Calculations on trigonal HfMo5CN5 (No. 156) (-4.5% biaxial (11-20) strain at constant perpendicular cell length) with PBE yield a density of states within about 0.4 eV of the Fermi level of 0.367 states/eV per atom.

With PBE, we obtain for rhombohedral zirconium molybdenum nitride (ZrMoN2) (No. 166) (strained +4.5% in shear between [0001] and [11-20]) a density of states within about 0.2 eV of the Fermi level of 0.553 states/eV per atom, an energy relative to the unstrained cell of 13.37 meV/atom and a shear stress of 8.496 GPa.